Calculated properties

A vacant Br site (VBr) in Sn2LiBrCl4 (space group C2/m, #12) was studied in r2SCAN+rVV10 with HSE06 band edges (remark: By its imaginary polar vibration the perfect crystal would distort at 0 K, and these numbers are for the undistorted form), where its zero-phonon transition energy for hole capture by the q = -1 defect equals 2.07 eV, its dFC (hole capture, initial charge state -1) equals 0.74 eV, its mean phonon energy Eph for capture of a hole by the -1 charge state equals 17 meV, its lower-bound estimate of the Huang–Rhys parameter S for hole trapping in charge state -1 equals 43.0, its classical barrier for nonradiative hole capture in charge state -1 equals 0.60 eV and its emission peak energy for radiative hole capture in charge state -1 equals 1.33 eV.